Si(100)-p(2×2) (clean, buckled dimers), reacted SiMe3(OH) (split into C3H9Si (on Si) and OH (on Si)), coverage = 0.85/nm2; r2SCAN on r2SCAN+rVV10 geometries (remark: other products may be lower); vacuum level with the adsorbate relative to that of the adsorbate-free surface -0.50 eV